{"formula": "hydroxylated m-HfO2(-111) slab with 2.3 singly coordinated and 2.3 bridge-bonded OH groups per nm² of surface", "case": "surface Hf atom (bonded to 6 O, and to O of the adsorbate; 2.0 Å below the adsorbate-free surface's top heavy atom) beside intact adsorbed hexafluoroacetylacetone (enol), surface coverage 0.76 nm⁻²", "xc": "PBEsol ΔSCF on r2SCAN+rVV10 geometries", "remark": "its lab check passed, but had no case like this; its calibration, in a metal, may not carry over; at best metastable, as a reacted form is lower; a bond of the surface opens; less sure for a transition metal in a compound", "core-level Hf 4f7/2 binding energy (from the vacuum level of the adsorbate-free surface, calibrated to one measured line) [eV]": 21.01}